Calculated properties

compound  system  theory  remark  log10 of the net rate per site in s⁻¹ at 150 °C, ignoring competing reactions  log10 of the net rate per site in s⁻¹ at 250 °C, ignoring competing reactions  log10 of the net rate per site in s⁻¹ at 350 °C, ignoring competing reactions  log10 of the net rate per site in s⁻¹ at 450 °C, ignoring competing reactions
clean W(110)  reaction C3H7O* → C3H6 + OH* at a full inhibitor layer of isopropanol (bound by iPrOH → C3H7O* + ½ H2; 4.0 per nm²), 1.48 nm² supercell  transition-state theory on r²SCAN+rVV10  this method missed its lab check on layers' densities and losses; the loss may only thin the layer; with estimated vibrations  2.1  4.3  5.8  6.8